{"formula": "Sb4AlP2As3", "sg": "I-4m2, #119", "xc": "r2SCAN meta-GGA", "volume per atom [Å³ per atom]": 28.1}